Simulation summary

Calculations on cleavage of AlH2Br* into AlH2* + Br* on a D0₂₃ ZrAl3(110) slab terminated by Al with rev-vdW-DF2 yield an Al-Br bond length in the transition state (breaking bond) of 2.94 Å, a magnitude of the imaginary vibrational wavenumber at the saddle point, slab kept rigid of 49 cm-1, a q_ads(TS), net Bader charge of -1.19 e and a ZPE(TS) − ZPE(reactant state) of -0.03 eV.

With DFT-r2SCAN, we obtain for Pt_Si with additional H near the interface of HfO2/SiO2 on strained Si0.75Ge0.25(001) (strained to Si) (3.1 Å into the Si0.75Ge0.25 from interface 1, the upper (001) face of Si0.75Ge0.25 against SiO2) (remark: one site in one model; one charge is only metastable; not checked against measurements) a +1/0 trap level above the Si0.75Ge0.25 valence band edge of -0.15 eV.

Calculations on an O atom (bonded to H and C; donating an H bond to O) of intact adsorbed EtCOOH on (111) surface of iridium with 25% of its fcc hollows occupied by oxygen in a 2×2 superstructure (coverage 0.98 per nm²) with PBEsol ΔSCF on r2SCAN+rVV10 geometries (remark: not checked against measurements; at best metastable, as a reacted form is lower) yield a core-level O 1s binding-energy shift (relative to O bonded to H and C in gaseous EtCOOH, after adding the adsorbate-free surface's work function) of -1.16 eV.

Calculations on the intrinsic stacking fault on (111) in a random zinc-blende Cd0.75Hg0.25Te alloy (without segregation) with DFT-r2SCAN (remark: this method missed its lab check) yield a stacking fault energy (SFE) of 12.3 mJ/m².

With rev-vdW-DF2, we obtain for the reaction Mo((CH3)3CN)2(N(CH3)2)2* → Mo((CH3)3CN)(N(CH3)2)2* + (CH3)3CN* on Si-terminated Mo5Si3(110) a Mo-N bond length in the transition state (breaking bond) of 2.95 Å, a magnitude of the imaginary vibrational wavenumber at the saddle point, slab kept rigid of 94 cm-1, a q_ads(TS), net Bader charge of -1.74 e and a ZPE(TS) − ZPE(reactant state) of -0.07 eV.

With RPBE on r2SCAN+rVV10 geometries, we obtain for a wurtzite AlN(0001) thin film sandwiched between TaC(110) electrodes under short-circuit conditions (8 cation planes thick, rock-salt TaC strained to fit the film, abrupt single-domain model) (remark: not checked against measurements; an electrode reconstructed) an out-of-plane E-field in the film (negative if depolarizing) of -0.5 MV/cm.

Calculations on the oxygen vacancy with added chlorine near the interface between Si4O5N2 and (001) silicon (0.3 Å into the amorphous Si4O5N2 from interface 1) with DFT-r2SCAN (remark: one site in one model; the passivant doesn't stay bonded at the defect; its depth differs with its charge; not checked against measurements) yield a binding energy referenced to a single Cl atom in vacuum (n-type limit with EF at the Si CBM, positive for exothermic binding) of 2.34 eV.

With harmonic transition-state theory on optB88-vdW//rev-vdW-DF2, we obtain for Ru(PF3)5* dissociation to Ru(PF3)4* + PF3* on PF3-precovered Ru(0001) (1.9 PF3 nm⁻²) (1.59 nm² cell) (remark: the same calculation in rev-vdW-DF2 missed its lab check on clean surfaces' barriers; any barrier to entering the layer is left out; the saddle is mainly another motion than the bond's breaking; may be too fast, as any rise to the separated fragments isn't counted; further bonds break past the saddle) a log10 of the reactive sticking probability at 300 °C, assuming no blocking by the layer of -1.2.